1. triclinic RbSrSi$_2$NH$_6$F$_{22}$ in P1: G₀W₀@r2SCAN lowest direct E$_g$^QP (G0W0 from r2SCAN) 10.63 eV, difference between the direct and fundamental band gaps (G0W0 from r2SCAN) 0.00 eV